At the vdW-DF-C09 level, ScAgBr4 (P2/m) (-1.6% uniaxial strain along [001]) shows a computed band gap of 1.29 eV.

At the MACE-MPA-0 (machine-learned potential) level, CTiO4 (I41/amd) shows a lowest optical phonon at the zone centre (negative if imaginary) of 124.0 cm⁻¹.

According to PET-MAD-S 1.6 (machine-learned potential), Li₂CuBi (Fm-3m) (at p = 8 GPa) (remark: without LO-TO splitting) has a highest zone-center phonon frequency of 398 cm-1.

According to vdW-DF-C09, Fe5Co4Pd (P4/mmm) (-1% biaxial strain in the (001) plane) (remark: doubtful: the k-mesh, or the interpolation on it, may be too coarse) has a density of states within about 0.2 eV of the Fermi level of 0.728 states/eV per atom and a spin polarisation near the Fermi level of -56.50 %.

According to GW (G₀W₀@PBE), Ti₂N₂O (Cmc2₁) (ε_[100] = -4.5%, uniaxial) has a computed band gap of 3.39 eV.

According to DFT (r2SCAN), MgHg₃S₄ (Pm) has a mean electron effective mass of 0.09 m_e.

According to SevenNet-0 (machine-learned potential), Na₂AgSbO₄ (P-6m2) has a formation energy of -1.07 eV/atom.

At the DFT (PBEsol) level, MgHgO2 (P3m1) shows a density of 7.462 g/cm³, a mean distance to the nearest neighbour of 2.026 Å, a lattice constant a of 3.367 Å, a lattice constant c of 5.823 Å and a mean distance from the O site to its 4 nearest neighbours of 2.119 Å.

At the DFT (r2SCAN) level, gallium phosphide (GaP) shows a Poisson's ratio (Hill average) of 0.243, a Vickers hardness (empirical estimate) of 8.466 GPa, a longitudinal speed of sound in a polycrystal of 6.374 km/s, a transverse speed of sound in a polycrystal of 3.713 km/s and an elastic Debye temperature of 447.6 K. In experiments on it, the Poisson's ratio is 0.307 (zincblende), the Knoop hardness is 945 kgf/mm² (zincblende), the longitudinal speed of sound is 6.32 km/s (298 K), the transverse speed of sound is 3.75 km/s and the Debye temperature is 445 K (zincblende).

According to DFT (PBEsol), TiRuO4 (Pmn21) (-1.5% uniaxial strain along [001]) has a net magnetic moment of 0.01 μB/atom.

According to mBJ, SnSi2O6 (C2) has a mean electron effective mass of 0.80 m_e.

At the Stillinger-Weber (force field) level, Hg2SeTe (R3m) shows a volume of 30.8 Å³/atom.